## Br1 Ca2 Cl1 H2 O2 [P3m1]
SevenNet-0 (machine-learned potential) results
bulk modulus B_0: 37 GPa

## Pb1 S2 Se1 Te1 Zn3 [Pm]
PBEsol results
bulk modulus B_0: 49 GPa

## Cr1 Ir2 Ru4 Ti1 [Cmmm]
PBEsol results
bulk modulus B_0: 311 GPa

## As3 Fe4 P1 Te4 [P1]
PBEsol results
bulk modulus B_0: 133 GPa

## Ga1 Nb1 O4 [F4̄3m]
HSE06 results
bulk modulus B_0: 96 GPa

## C1 Sn1 Sr1 [P4/nmm]
PET-OMAD-S (machine-learned potential) results
bulk modulus B_0: 48 GPa

## Ge1 O6 Y2 Zn1 [R3̄]
PBEsol results
bulk modulus B_0: 142 GPa

## Lu3 N2 O3 Sc1 [Cm]
PBEsol results
bulk modulus B_0: 134 GPa

## Cu1 P1 S4 [P1̄]
rVV10 results
bulk modulus B_0: 19 GPa

## C2 N2 Ti3 V1 [P4/mmm]
SevenNet-0 (machine-learned potential) results
bulk modulus B_0: 299 GPa

## Cu1 Ga2 Ta1 [P4/mmm]
HSE06 results
bulk modulus B_0: 154 GPa

## Zn1 Zr3 [Pmmm]
HSE06 results
bulk modulus B_0: 85 GPa

## CdHgZn2TeSe3 [Cm]
MACE-MPA-0+D3(BJ) (machine-learned potential) results
bulk modulus B_0: 50 GPa

## Cu3 Ti1 [P4/mmm]
PBEsol results
bulk modulus B_0: 146 GPa

## ScTiInAl [I4/mmm]
HSE06 results
bulk modulus B_0: 85 GPa

## B1 Cu1 Pt2 [Imma]
PBEsol results
bulk modulus B_0: 200 GPa

## Au5 Ni1 [P4/mmm]
PBEsol results
bulk modulus B_0: 181 GPa

## Na1 S2 Sc1 [R3m]
PET-MAD-S 1.6 (machine-learned potential) results
bulk modulus B_0: 53 GPa

## Br2 Ca1 I2 Rb2 [I4/mmm]
SevenNet-0 (machine-learned potential) results
bulk modulus B_0: 13 GPa

## CdScAsSe [R3m]
PET-OMat-S (machine-learned potential) results
bulk modulus B_0: 50 GPa

## HfZrB4 [P6/mmm]
PBEsol results
bulk modulus B_0: 258 GPa

## NbSe2H [R3m]
rev-vdW-DF2 results
bulk modulus B_0: 52 GPa

## Mg2 O7 Ta2 [C2/m]
PBEsol results
bulk modulus B_0: 107 GPa

## C2 Hg2 N1 P3 [P2₁]
rVV10 results
bulk modulus B_0: 16 GPa

## Al1 In1 Li2 S4 [I4̄2m]
PET-MAD-S 1.6 (machine-learned potential) results
bulk modulus B_0: 47 GPa

## In2 S5 Sn1 [P1]
PET-MAD-S 1.6 (machine-learned potential) results
bulk modulus B_0: 18 GPa

## Li1 Mg1 Na1 Te2 [P3m1]
PBEsol results
bulk modulus B_0: 25 GPa

## Be3 Se1 Te4 Zn2 [R3m]
PET-OMAD-S (machine-learned potential) results
bulk modulus B_0: 57 GPa

## La1 Pd1 Rh1 Ti2 [I4mm]
PBEsol results
bulk modulus B_0: 117 GPa

## MgYScIn [F-43m]
PET-OMAD-S (machine-learned potential) results
bulk modulus B_0: 55 GPa

## B1 N3 Ti4 [Pm3̄m]
PBEsol results
bulk modulus B_0: 269 GPa

## Bi2 Fe1 [I4/mcm]
r2SCAN results
bulk modulus B_0: 67 GPa